Computed values

OFR2 run on Co3Pd2 (space group P3m1), Ag substituting for Pd (site 2 of 4), 25% Ag finished: density of electronic states g(E) within roughly 0.4 eV on either side of the Fermi level = 0.916 states/eV per atom, spin polarisation of the electronic states near the Fermi level = -63.92 %, net magnetic moment of the simulation cell (spin only) = 11.58 μB, highest spin moment of any atom = 1.994 μB
PET-OMAD-S (machine-learned potential) run on tetragonal BiCu3Se4 (space group I-42m, tetragonal), point defect Zr_{Bi}, 1 in 4 finished: ΔE_sub = -2.4 eV
v2-sregTM run on monoclinic BrCsHgI2 (space group P2_1/m, monoclinic), (010) surface, 10.1 Å film finished: E_vac − E_VBM = 6.1 eV
rMS-RPBEl run on NbIr (space group P4/mmm) finished: density of electronic states g(E) within roughly 0.4 eV on either side of the Fermi level = 0.828 states/eV per atom
Stillinger-Weber (force field) run on Cd3SSe2 (space group Cc) finished: average volume per atom = 27 Å³ per atom
r2SCAN+D3(BJ) run on RuIrO4 (space group I41md) finished: enthalpy of formation = -1.1 eV per atom
MS-B86bl run on triclinic AuBr6K (space group P-1, triclinic), point defect Cs_{K}, 1 in 4 (remark: doubtful: it includes the strain energy of another functional's geometry) finished: ΔE_sub = -0.3 eV
GGA-PBEsol run on tetragonal Cu5Sc4Zr (space group P4/mmm, tetragonal), neutral point defect Zr_{Sc} (site 1 of 2), 40-atom cell, from the pure elements finished: ΔEf = 0.2 eV